{"compound": "magnesium-doped HfO2, antipolar orthorhombic phase (Pbca), 3.12% of cation sites doped, 1.56% of oxygen sites vacant as compensation", "system": "film constrained in plane to the (111) net of the polar phase, biaxially strained by -1%, own lowest-energy orientation, alloy modeled by one Hf31MgO63 SQS", "method": "PBEsol", "remark": "not checked against measurements", "film energy relative to the polar orthorhombic phase (Pca2_1) film [meV per formula unit]": -16.4}